crystal & space group & functional & remark & net spin moment [Bohr magnetons per atom] \\
\hline
orthorhombic Ag₅Ca₁₂Mg & No. 71 & r2SCAN & - & 0.0 \\
orthorhombic BiLiO₃ & No. 56 & r2SCANh & - & 0.0 \\
RbMn2Se4 & P2/m & r2SCAN & the magnetic order is undecided & 1.0 \\
orthorhombic ordered Hf₀.₂₅Ti₀.₇₅N & No. 65 & PBEsol & - & 0.0 \\
tetragonal CdTlZr₂ & No. 123 & r2SCAN & - & 0.0 \\
monoclinic Co₂MnNi₈ & No. 12 & r2SCAN & - & 1.2 \\
tetragonal HgK₂SnTe₄ & No. 121 & r2SCAN & - & 0.0 \\
hexagonal AgCeMg & No. 189 & r2SCAN & the magnetic order is undecided & 0.5 \\
trigonal Bi₄DyMg₅ & No. 164 & r2SCAN & 4f moments left out & 0.0 \\
Ca2GeSiN4 & I-42m & r2SCAN & - & 0.0 \\
La4Sn2I3 & P-3m1 & vdW-DF-cx & - & 0.0 \\
rhombohedral Ba₂BiIrO₆ & No. 148 & r2SCAN & the magnetic order is undecided & 0.2 \\